Simulation summary

Compound, Space group, Case, Functional, Remark, Result
grattarolaite (Fe3PO7), -, -, DFT-PBE, not the ground state, net magnetic moment μ 1.36 Bohr magnetons per atom
W2SSeTe2, P3m1, -, DFT (LDA), -, directionally averaged hole effective mass (harmonic mean) 0.832 m₀
SbBiO4, Cmcm, -, DFT-PBEsol, -, Hill shear modulus 51.43 GPa; Hill Young's modulus EH 133.0 GPa; Poisson's ratio (Voigt–Reuss–Hill average) 0.293; aggregate compressional wave velocity VP 4.820 km/s; vt (polycrystal) 2.609 km/s
wurtzite germanium carbide, -, starting prototype: wurtzite, DFT-PBEsol, -, relative energy vs. the P63mc polymorph 2.98 meV/atom
NbO2, C2/m, -4.5% uniaxial strain along [001], DFT-PBEsol, -, ΔE vs. the undeformed cell 15.32 meV/atom; applied uniaxial stress (σ > 0 for tension) -7.796 GPa
TaMoSe4, P-6m2, +3% biaxial strain in the (0001) plane, DFT (LDA), -, calculated electronic band gap 0.00 eV
AgCuAl3 intermetallic, Cm, +2.4% axial strain in the [100] direction, DFT-r2SCAN, -, mean transverse normal strain -1.056 %
Si4C3Ge, P63mc, -4.5% uniaxial strain along [0001], DFT-HSE06, -, calculated minimum direct band gap 0.283 eV